Computed values

formula; symmetry; case; theory; remark; result
monoclinic VNbB2; Pm; -; r2SCAN-L; doubtful: it includes the strain energy of another functional's geometry; enthalpy of mixing ΔH_mix from the Cmcm end members NbB and VB 48.41 meV atom⁻¹
Cr2O3; -; (010) film, about 8 Å thick; r²SCAN; not the ground state; conduction band minimum below the vacuum level 3.4 eV
hexagonal W3TaN4; P-6m2; carbon substituting for nitrogen (CN) (next to 3 Ta and 3 W), 1 in 16; r²SCAN; -; "lattice constant a 2.882 angstrom; cell length c 11.51 angstrom; ⟨d_NN⟩ (dopant site, 6-fold coordination) 2.193 angstrom; relative change in mean atomic volume 0.216 %"
orthorhombic AlV3; Cmmm; (010) slab, 6.4 Å film; PBEsol; -; WF 4.7 eV
ZrTa2WC4; I-4m2; (100) surface, 8.9 Å film; r2SCAN+SOC; -; D(E) averaged from about 0.2 eV below to about 0.2 eV above E_F 0.379 states/eV per atom
trigonal In3N2P; P3m1; neutral indium vacancy (VIn) (site 6 of 6), 36-atom cell, from the pure elements; MACE-MPA-0 (machine-learned potential); -; defect formation energy 3.3 eV
monoclinic Nb5Ta2; C2/m; titanium substituting for niobium (TiNb) (next to 9 Nb and 5 Ta), 1 in 20; r2SCAN+SOC; doubtful: it includes the strain energy of another functional's geometry; substitutional energy 0.1 eV
monoclinic NbLaBa2O6; C2/m; gallium substituting for niobium (GaNb), 1 in 4; r²SCAN; -; substitutional energy 8.4 eV
hexagonal Ir2Cr; P-62m; (10-10) slab, 6.2 Å film; PBEsol+SOC; -; net magnetization 0.4 μB per atom
trigonal ZrBaAs2O8; P-3; bismuth substituting for arsenic (BiAs), 1 in 6; DD-r2SCANH; -; calculated energy of the lowest unoccupied state relative to the highest occupied state 5.276 eV
rhombohedral Li2RbSbBr6; R-3; -; PBEsol; -; "Voigt–Reuss–Hill shear modulus 6.60 GPa; Hill Young's modulus E_H 16.88 GPa; elastic stiffness c11 28.11 GPa; elastic stiffness c12 9.01 GPa; elastic stiffness c13 6.09 GPa"
tetragonal Al3Rh2Fe; P4/mmm; (101) slab, 8.3 Å film; r²SCAN; -; "D(E) averaged from about 0.2 eV below to about 0.2 eV above E_F 0.388 states/eV per atom; spin polarization near E_F -30.15 %; largest on-site spin moment 2.290 μB"
tetragonal Al3Ir3Ta2; P-4m2; -; PET-OMat-S (machine-learned potential); -; volume 15 A^3/atom
monoclinic AlCrB; P2/m; -; HSE06; -; D(E) averaged from about 0.4 eV below to about 0.4 eV above E_F 0.408 states/eV per atom
rhombohedral InCu2IrSc4; R-3m; (11-20) slab, 9.3 Å film; HSE06; doubtful: it includes the strain energy of another functional's geometry; surface formation energy 1.3 J m-2
tetragonal Rh2V5Ta; P-4m2; neutral rhodium antisite on the vanadium site (Rh_V) (site 1 of 2), 32-atom cell; r2SCAN+SOC; -; D(E) averaged from about 0.4 eV below to about 0.4 eV above E_F 0.915 states/eV per atom